First-principles data

| formula | symmetry | system | method | result |
|---|---|---|---|---|
| Y2Ni3IrGe4 | P-4m2 | 193Ir Mössbauer spectrum | DFT (r2SCAN) | δIS (Ir, rel. to Ir metal) -0.04 mm/s |
| Y4IrGe3 | Pmm2 | 193Ir Mössbauer spectrum | DFT (r2SCAN) | δIS (Ir, rel. to Ir metal) 1.52 mm/s |
| Ca2RhIrGe4 | Amm2 | 193Ir Mössbauer spectrum | DFT (r2SCAN) | δIS (Ir, rel. to Ir metal) 0.26 mm/s |
| La2IrAgC | P4/mmm | 193Ir Mössbauer spectrum | DFT (r2SCAN) | δIS (Ir, rel. to Ir metal) 1.58 mm/s |
| Zr11Ir4Zn9 | Cmmm | 193Ir Mössbauer spectrum | DFT (r2SCAN) | δIS (Ir, rel. to Ir metal) 2.38 mm/s |
| Ir3InB | Pm-3m | 193Ir Mössbauer spectrum | DFT (r2SCAN) | δIS (Ir, rel. to Ir metal) -1.41 mm/s |
| LaIr2O6 | P-31m | 193Ir Mössbauer spectrum | DFT (r2SCAN) | δIS (Ir, rel. to Ir metal) -0.57 mm/s |
| Ba2TiIrO6 | Fm-3m | 193Ir Mössbauer spectrum | DFT (r2SCAN) | δIS (Ir, rel. to Ir metal) -1.18 mm/s; quadrupolar splitting for Ir 0.00 mm/s |
| ZrNb2Ir | F-43m | 193Ir Mössbauer spectrum | DFT (r2SCAN) | δIS (Ir, rel. to Ir metal) 1.40 mm/s; quadrupolar splitting for Ir 0.00 mm/s |
| Y6IrCl10 | P-1 | 193Ir Mössbauer spectrum | r2SCAN+rVV10 | δIS (Ir, rel. to Ir metal) 3.67 mm/s |
| TiIrZn2 | Pmmn | 193Ir Mössbauer spectrum | DFT (r2SCAN) | δIS (Ir, rel. to Ir metal) 0.81 mm/s |
| SrIrAl3 | Imma | 193Ir Mössbauer spectrum | DFT (r2SCAN) | δIS (Ir, rel. to Ir metal) 0.72 mm/s |
| Fe2IrSi | Immm | 193Ir Mössbauer spectrum | DFT (r2SCAN) | δIS (Ir, rel. to Ir metal) -0.11 mm/s |
| Ir2Te3 | Pbcn | 193Ir Mössbauer spectrum | DFT (r2SCAN) | δIS (Ir, rel. to Ir metal) -0.66 mm/s |
| Cs2IrOCl5 | Cmcm | 193Ir Mössbauer spectrum | r2SCAN+rVV10 | δIS (Ir, rel. to Ir metal) -0.46 mm/s |
| SrIr2Zn3 | Cmcm | 193Ir Mössbauer spectrum | DFT (r2SCAN) | δIS (Ir, rel. to Ir metal) -0.04 mm/s |
| Y4IrAg3 | P4/mmm | 193Ir Mössbauer spectrum | DFT (r2SCAN) | δIS (Ir, rel. to Ir metal) 1.67 mm/s |
| Y2IrAs | Amm2 | 193Ir Mössbauer spectrum | DFT (r2SCAN) | δIS (Ir, rel. to Ir metal) 1.65 mm/s |
| LaCoIr2Al4 | R-3m | 193Ir Mössbauer spectrum | DFT (r2SCAN) | δIS (Ir, rel. to Ir metal) 0.68 mm/s |
| Zr2Fe3Ir | R-3m | 193Ir Mössbauer spectrum | DFT (r2SCAN) | δIS (Ir, rel. to Ir metal) 1.68 mm/s |
| NiIr2Ge3 | R-3c | 193Ir Mössbauer spectrum | DFT (r2SCAN) | δIS (Ir, rel. to Ir metal) 0.19 mm/s |
| La6IrPt2Br3 | C2/m | 193Ir Mössbauer spectrum | r2SCAN+rVV10 | δIS (Ir, rel. to Ir metal) 3.85 mm/s |
| BaIr4In6 | I-42m | 193Ir Mössbauer spectrum | DFT (r2SCAN) | δIS (Ir, rel. to Ir metal) -0.51 mm/s |
| Rb3IrF6 | C2/m | 193Ir Mössbauer spectrum | DFT (r2SCAN) | δIS (Ir, rel. to Ir metal) -3.07 mm/s |